DFT results

At the r2SCAN+rVV10 level, Mo(NMe2)4 adsorbed on dried amorphous SiO2, with strained, exposed Si and 1.4 free OH per nm² (molecular adsorption, coverage 0.69 nm⁻²) (remark: this method missed its lab check; the program warned about an electronic state; not fully relaxed; one small patch, and a learned potential made the glass; the surface is metastable, as it has a lower form; at best metastable, as a reacted form is lower in r2SCAN+rVV10) shows an electronic adsorption energy ΔE_ads, exothermic negative of -2.34 eV.
At the HSE06 on r2SCAN geometries level, a Zn atom (bonded to 4 O and 1 H; to 4 O without the defect; 1.77 Å from the defect) at an O vacancy holding one H (charge +1; as H on metal; the missing O was bonded to 1 In, 1 Ga and 2 Zn; nearest metals Zn at 1.7 Å, Zn at 1.8 Å, Ga at 2.1 Å, In at 3.0 Å and Zn at 3.2 Å) in amorphous InGaZnO4 (cooled at 3 K/ps) (remark: such values missed their lab check; a learned potential made the glass; includes a lasting rearrangement of the glass; the sign means little, as η is near 1) shows a zinc-67 quadrupolar coupling C_Q of 10.9 MHz.
At the rev-vdW-DF2 level, MoO(CH3)Cl3 adsorbed on Mo(111) (remark: some starts fell apart, so it may be short-lived) shows an adsorbate net charge from Bader charge analysis of -1.89 e, a ΔΦ upon adsorption (1 adsorbate per 1.2 nm²) of 0.32 eV and a highest harmonic vibrational frequency of the adsorbate of 3056 1/cm.
According to rev-vdW-DF2, the band of the symmetric Ge-Si stretch of SiH2 bonded to two Ge (one mode per cell) at the reacting site after the step SiH2(g) → SiH2* (at neighbouring atoms of two dimers in one row (bare Ge and bare Ge)) on adsorbate-free Si(001)-(2x1) (cell area 2.4 nm²) (remark: the product may have lower forms; less sure, as it couples to atoms that were held) has a ν̃_harm of 297 1/cm.
According to LAK ΔSCF on r2SCAN geometries, a Ga atom (with a share of the trapped electrons; neighbours O at 1.82, 1.96 and 1.97 Å; nearest metal Ga at 2.42 Å; 1.64 Å from the defect) at an O vacancy (charge 0; the missing O was bonded to 2 Ga and 2 Zn; nearest metals Ga at 1.6 Å, Ga at 1.7 Å, Zn at 2.6 Å, Zn at 2.8 Å and Zn at 3.3 Å) in amorphous Ga-Zn oxide (Ga:Zn = 1:2) (remark: not checked against measurements; a learned potential made the glass; includes a lasting rearrangement of the glass) has a gallium 2p core-level binding energy minus its mean value in the film without defects of -0.16 eV.
At the DD-PBE0 on HSE06 geometries level, a Co substitutional on Hf in m-hafnia (charge -1, spin 2, about C1 symmetry, nucleus: Hf with 7 O at 2.04 to 2.26 Å, 3.81 Å from the atom with the most spin) (remark: hardly checked against measurements for such a metal; the isotropic part lacks core polarization) shows an isotropic hyperfine coupling constant of ¹⁷⁷Hf of 6.34 MHz and a dipolar ¹⁷⁷Hf hyperfine coupling constant T (A∥ = a_iso + 2T) of 0.54 MHz.
According to ωB97M-V//ωB97X-D3(BJ), gaseous Nb(OEt)2 (name: diethoxoniobium) has a GS spin multiplicity of 4.
According to RPBE//r2SCAN+rVV10, the reaction Ru(PhEt)(Et-chd) → Ru(PhEt)* + Et-chd* (Ru(PhEt)(Et-chd) = (1-ethyl-1,4-cyclohexadiene)(ethylbenzene)ruthenium) on bare Ru(0001) surface (1.01 nm² supercell) (remark: r2SCAN+rVV10 missed its lab check on barriers; a higher saddle may lie on the way; crowded by its periodic images; the adsorbed molecule has a nearly broken bond) has an activation energy from the adsorbed state of 0.41 eV.
At the r²SCAN level, a Zn atom (neighbours O at 1.87, 1.90 and 1.93 Å; nearest metal Ga at 2.86 Å; 1.94 Å from the defect) at an O vacancy (charge +1; the missing O was bonded to 2 In and 2 Zn; nearest metals Zn at 1.9 Å, In at 2.0 Å, In at 2.5 Å, Zn at 3.0 Å and Ga at 3.4 Å) in amorphous In-Ga-Zn oxide (In:Ga:Zn = 1:1:2) (remark: not checked against measurements; a learned potential made the glass; the isotropic part lacks core polarization; this form is never the stable one in HSE06) shows an isotropic ⁶⁷Zn hyperfine coupling constant of 25.2 MHz, a ⁶⁷Zn hyperfine principal value (smallest in magnitude) of 18.4 MHz, a principal value of A(⁶⁷Zn) with the second-largest magnitude of 20.1 MHz and a largest-magnitude principal value of the ⁶⁷Zn hyperfine tensor of 36.9 MHz.
According to transition-state theory on ωB97M-V//r2SCAN+rVV10, the reaction [C2H3O2]* + HfCp2Cl2 → Cl* + [C2H3O2]Hf(C5H5)2Cl (HfCp2Cl2 = dichlorobis(cyclopentadienyl)hafnium) at a full inhibitor layer of acetic acid (bound by AcOH + NH2* → C2H3O2* + NH3; 4.3 per nm²) on a-Si3N4 surface bearing 4.3 NH2 groups and 4.3 NH groups per nm² (1.16 nm² slab cell, gas phase at 10 Pa) (remark: not checked against measurements; from a constrained structure, not a true saddle; its edge-sharing tetrahedra may be unusually reactive; one patch of a glass that a learned potential made; the slab has a lower form; with estimated vibrations) has a common logarithm of the net per-site reaction rate in s⁻¹ at 150 °C, competition from other reactions ignored of -19.6, a common logarithm of the net per-site reaction rate in s⁻¹ at 250 °C, competition from other reactions ignored of -16.3 and a common logarithm of the net per-site reaction rate in s⁻¹ at 350 °C, competition from other reactions ignored of -14.1.